Simulation summary

a-InGaO (In:Ga = 3:1), In atom (bonded to 6 O at 2.04 to 2.30 Å), pristine structure from quench run 3 by r²SCAN with semicore states (remark: such values missed their lab check, which had only other elements; a learned potential made the glass) => ¹¹⁵In quadrupolar coupling constant C_Q 213 MHz
amorphous In-Ga-Zn oxide (In:Ga:Zn = 10:1:1), In atom (bonded to 6 O; 3.54 Å from the defect) at an O vacancy (charge +2; the missing O was bonded to 4 In; nearest metals In at 2.3 Å, In at 2.4 Å, In at 2.4 Å, In at 2.8 Å and In at 3.4 Å) by LAK on r²SCAN geometries (remark: such values missed their lab check, which had only other elements; a learned potential made the glass; the sign means little, as η is near 1) => ¹¹⁵In quadrupolar coupling constant C_Q -115 MHz
amorphous In-Zn oxide (In:Zn = 2:1), In atom (with a share of the trapped electrons; neighbours O at 2.08, 2.09, 2.24 and 2.29 Å; nearest metal Zn at 2.58 Å; 1.68 Å from the defect) at an O vacancy (charge 0; the missing O was bonded to 3 In and 1 Zn; nearest metals In at 1.7 Å, Zn at 1.8 Å, In at 2.2 Å, In at 3.0 Å and In at 3.3 Å) by DFT (r2SCAN) (remark: such values missed their lab check, which had only other elements; a learned potential made the glass; it may ionize in a larger cell) => ¹¹⁵In quadrupolar coupling constant C_Q 216 MHz, EFG asymmetry parameter η 0.09
amorphous indium gallium zinc oxide with an atomic ratio of In:Ga:Zn = 1:3:6, In atom (bonded to 6 O at 2.08 to 2.28 Å), pristine structure from quench run 2 by DFT (r2SCAN) (remark: such values missed their lab check, which had only other elements; a learned potential made the glass) => ¹¹⁵In quadrupolar coupling constant C_Q 115 MHz, EFG asymmetry parameter η 0.14
amorphous indium gallium zinc oxide with an atomic ratio of In:Ga:Zn = 3:1:2, In atom (bonded to 5 O; to 6 O without the defect; 2.25 Å from the defect) at an O vacancy (charge 0; the missing O was bonded to 4 In; nearest metals In at 1.7 Å, In at 2.1 Å, In at 2.2 Å, In at 2.4 Å and Ga at 3.4 Å) by LAK on r²SCAN geometries (remark: such values missed their lab check, which had only other elements; a learned potential made the glass; includes a lasting rearrangement of the glass) => ¹¹⁵In quadrupolar coupling constant C_Q -255 MHz
amorphous indium gallium zinc oxide with an atomic ratio of In:Ga:Zn = 5:1:3, In atom (bonded to 5 O; to 6 O without the defect; 2.62 Å from the defect) at an O vacancy (charge 0; the missing O was bonded to 2 In and 2 Zn; nearest metals In at 1.4 Å, Zn at 1.8 Å, Zn at 2.6 Å, In at 2.6 Å and Zn at 3.1 Å) by LAK on r²SCAN geometries (remark: such values missed their lab check, which had only other elements; a learned potential made the glass) => ¹¹⁵In quadrupolar coupling constant C_Q 171 MHz
InGaZnO$_{4}$ with an amorphous structure, In atom (neighbours O at 2.04, 2.04, 2.14, 2.15 and 2.31 Å; nearest metal Ga at 2.84 Å; 2.7 Å from the defect) at interstitial H (charge +1; as a hydroxyl; nearest metals Ga at 2.4 Å, Ga at 2.6 Å, In at 2.7 Å, In at 2.8 Å and In at 2.8 Å) by LAK on r²SCAN geometries (remark: such values missed their lab check, which had only other elements; a learned potential made the glass) => ¹¹⁵In quadrupolar coupling constant C_Q 226 MHz, EFG asymmetry parameter η 0.65
amorphous indium gallium zinc oxide with an atomic ratio of In:Ga:Zn = 2:1:2, In atom (bonded to 5 O at 2.08 to 2.16 Å), pristine structure from quench run 2 by DFT (r2SCAN) (remark: such values missed their lab check, which had only other elements; a learned potential made the glass) => ¹¹⁵In quadrupolar coupling constant C_Q 104 MHz, EFG asymmetry parameter η 0.46